First-principles data

We ran r2SCAN meta-GGA on Cu<sub>2</sub>O<sub>4</sub>SnZn (P-1) (P-1-type ordering) and found that its ΔH<sub>f</sub> is -1.3 eV atom⁻¹.
When CrPt5 (Cmmm) is calculated with DFT-LDA, the ΔH<sub>f</sub> is -0.1 eV atom⁻¹.
When Ca3BiClBr2 (P4/mmm) is calculated with HSE06 hybrid DFT, the ΔH<sub>f</sub> is -1.8 eV atom⁻¹.
We ran DFT (PBEsol) on Au<sub>2</sub>CaSe<sub>4</sub>Si (I222) (remark: doubtful: it relaxed to a cell whose proportions differ from the given one's by over 8%) and found that its ΔH<sub>f</sub> is -0.6 eV atom⁻¹.
We ran SevenNet-0+D3(BJ) (machine-learned potential) on C<sub>8</sub>H<sub>6</sub>Br<sub>4</sub> (P-1) and found that its ΔH<sub>f</sub> is -0.2 eV atom⁻¹.
We ran DFT (PBEsol) on La2Ni3ZnSb4 (P-4m2) and found that its ΔH<sub>f</sub> is -0.6 eV atom⁻¹.
We ran HSE06 hybrid DFT on K<sub>2</sub>MgSe<sub>4</sub>Si (I-42m) and found that its ΔH<sub>f</sub> is -1.0 eV atom⁻¹.
When MgSn<sub>2</sub>Te<sub>4</sub>Zn (P2/m) is calculated with OFR2 (remark: doubtful: it includes the strain energy of another functional's geometry), the ΔH<sub>f</sub> is -0.4 eV atom⁻¹.
When RuTaW<sub>6</sub> (P4/mmm) is calculated with HSE06 hybrid DFT, the ΔH<sub>f</sub> is 0.0 eV atom⁻¹.
We ran MACE-MPA-0 (machine-learned potential) on PtNi5Al6 (Cmmm) and found that its ΔH<sub>f</sub> is -0.7 eV atom⁻¹.
We ran r2SCAN meta-GGA on OV (R-3m) (initially C2/m) and found that its ΔH<sub>f</sub> is -1.8 eV atom⁻¹. Experimentally, OV (Fm-3m) has a formation enthalpy of -100 kcal/mol, or -2.17 eV/atom (298 K).
When CaLiP (P6<sub>3</sub>/mmc) is calculated with r2SCAN meta-GGA, the ΔH<sub>f</sub> is -1.2 eV atom⁻¹.
We ran DFT (PBEsol) on BiCsSSe (R3m) and found that its ΔH<sub>f</sub> is -0.8 eV atom⁻¹.
When AuCaLi<sub>3</sub> (I4mm) is calculated with SOGGA, the ΔH<sub>f</sub> is -0.3 eV atom⁻¹.
When BaCF (C2/m) is calculated with PET-MAD-S 1.6 (machine-learned potential), the ΔH<sub>f</sub> is -2.2 eV atom⁻¹.
When CeIrAl4Ge2 (No. 123) is calculated with r2SCAN meta-GGA, the ΔH<sub>f</sub> is -0.7 eV atom⁻¹.
When AgIn<sub>2</sub>NaS<sub>4</sub> (I-42m) is calculated with SCAN (remark: doubtful: it includes the strain energy of another functional's geometry), the ΔH<sub>f</sub> is -0.8 eV atom⁻¹.
We ran r2SCAN meta-GGA on CuAl3P2Se2 (P-4m2) and found that its ΔH<sub>f</sub> is -0.7 eV atom⁻¹.
We ran MACE-MPA-0 (machine-learned potential) on Ti10Mn8FeMo (I4/mmm) and found that its ΔH<sub>f</sub> is -0.3 eV atom⁻¹.
When Pb6SnS3Se4 (Cm) is calculated with DFT-LDA (remark: doubtful: it includes the strain energy of another functional's geometry), the ΔH<sub>f</sub> is -0.6 eV atom⁻¹.
We ran DFT (PBEsol) on O<sub>6</sub>PPdSr (P312) and found that its ΔH<sub>f</sub> is -1.7 eV atom⁻¹.
We ran vdW-DF-C09 on Ga<sub>3</sub>LaMg<sub>4</sub> (P4/mmm) and found that its ΔH<sub>f</sub> is -0.3 eV atom⁻¹.
When As<sub>2</sub>C<sub>2</sub>NbV<sub>5</sub> (Amm2) is calculated with TM (remark: doubtful: it includes the strain energy of another functional's geometry), the ΔH<sub>f</sub> is -0.6 eV atom⁻¹.
We ran r2SCAN meta-GGA on CoNb<sub>2</sub>Ru<sub>7</sub> (P3m1) and found that its ΔH<sub>f</sub> is 0.1 eV atom⁻¹.